1. acac adsorbed on Al-terminated θ-CuAl2(001) precovered with 10.9 Al per nm², 1.83 nm² cell, acac: acetylacetonate: r2SCAN+rVV10//rev-vdW-DF2 (remark: the same calculation in rev-vdW-DF2 missed its lab check on clean surfaces; the surface itself rearranges; the layer rearranges into a higher form than its reference, and a lower one may exist; the clean surface's cell may differ in width) change in adsorption energy relative to the clean surface (positive = weaker binding) 0.34 eV